Simulation summary

compound	space group	theory	bulk modulus [GPa]
Al2Cu3Ru3	R-3m	SevenNet-l3i5 (machine-learned potential)	163